titanium niobium nitride (Ti2NbN3) in I4/mmm, (001) facet, thickness t = 19.2 Å
functional: r2SCAN+rVV10
density of states within about 0.2 eV of the Fermi level: 0.417 states/eV per atom

WPb2 in P6222, (0001) surface, 7.6 Å film
functional: PBE
density of states within about 0.2 eV of the Fermi level: 1.334 states/eV per atom

intermetallic Au2AgSn in P-6m2
functional: optB88-vdW
density of states within about 0.2 eV of the Fermi level: 0.493 states/eV per atom

Ba2N (dibarium nitride) in R-3m, (11-20) facet, thickness t = 3.9 Å
functional: PBEsol
remark: doubtful
density of states within about 0.2 eV of the Fermi level: 0.495 states/eV per atom

WC-type molybdenum phosphide, (11-20) facet, thickness t = 6.5 Å
functional: optB86b-vdW
density of states within about 0.2 eV of the Fermi level: 0.788 states/eV per atom

1H-CaAlSi in P-6m2
functional: PBEsol
density of states within about 0.2 eV of the Fermi level: 0.354 states/eV per atom
mean Fermi velocity: 6.491 10⁵ m/s

intermetallic Mg2Zn in C2/c, (001) facet, thickness t = 10.0 Å
functional: PBE
density of states within about 0.2 eV of the Fermi level: 0.346 states/eV per atom

ordered PtGe0.5Si0.5 in P21/m
functional: revPBE
density of states within about 0.2 eV of the Fermi level: 0.240 states/eV per atom

1T-platinum ditelluride, (10-10) facet, thickness t = 14.0 Å
functional: PBE+D3(BJ)-ATM
density of states within about 0.2 eV of the Fermi level: 0.387 states/eV per atom

TiVGeSi3 in C2, (100) facet, thickness t = 8.2 Å
functional: PBE
density of states within about 0.2 eV of the Fermi level: 0.632 states/eV per atom

titanium molybdenum nitride (TiMoN2) in P-3m1
functional: rVV10
density of states within about 0.2 eV of the Fermi level: 0.265 states/eV per atom

Pd6GeSi2 in P-62m, (10-10) facet, thickness t = 22.7 Å
functional: r2SCAN
density of states within about 0.2 eV of the Fermi level: 0.204 states/eV per atom

rammelsbergite (NiAs2) in Pnnm, (100) surface, 9.3 Å film
functional: PBE
remark: doubtful
density of states within about 0.2 eV of the Fermi level: 0.345 states/eV per atom

CsCl-type HfRu
functional: PW91+SOC
density of states within about 0.2 eV of the Fermi level: 0.237 states/eV per atom
mean Fermi velocity: 7.102 10⁵ m/s

tungsten ruthenium oxide (WRuO4) in Cmmm
functional: PBE
density of states within about 0.2 eV of the Fermi level: 0.462 states/eV per atom

intermetallic Pt2Al3 in P-3m1
functional: LDA
density of states within about 0.2 eV of the Fermi level: 0.172 states/eV per atom

NbSe2 in P63/mmc
functional: r2SCAN+rVV10
density of states within about 0.2 eV of the Fermi level: 0.833 states/eV per atom

platinum palladium silicide (PtPdSi) in I-4m2, (100) facet, thickness t = 10.2 Å
functional: PW91
density of states within about 0.2 eV of the Fermi level: 0.375 states/eV per atom

ordered MnSi0.5Ge0.5 in P21, (100) facet, thickness t = 4.6 Å
functional: r2SCAN
density of states within about 0.2 eV of the Fermi level: 0.522 states/eV per atom
spin polarisation near the Fermi level: -12.62 %
largest spin moment on one atom: 3.217 μB

rutile vanadium dioxide in P42/mnm, (100) facet, thickness t = 9.2 Å
functional: LDA
density of states within about 0.2 eV of the Fermi level: 0.463 states/eV per atom
spin polarisation near the Fermi level: 79.92 %
largest spin moment on one atom: 1.314 μB

intermetallic Fe3Co2Ni in Cmmm, (100) facet, thickness t = 7.6 Å
functional: PBE
density of states within about 0.2 eV of the Fermi level: 0.902 states/eV per atom
spin polarisation near the Fermi level: -69.23 %
largest spin moment on one atom: 3.009 μB

intermetallic TaCr2 in P63/mmc, (10-10) facet, thickness t = 4.2 Å
functional: PBEsol
remark: doubtful
density of states within about 0.2 eV of the Fermi level: 1.593 states/eV per atom

V2CO2 in I-4m2, sheet, 1 layer
functional: PBE+D3(BJ)
density of states within about 0.2 eV of the Fermi level: 0.771 states/eV per atom
spin polarisation near the Fermi level: 47.80 %
largest spin moment on one atom: 0.399 μB

Pd2GeSi in Pmn21
functional: revPBE
density of states within about 0.2 eV of the Fermi level: 0.247 states/eV per atom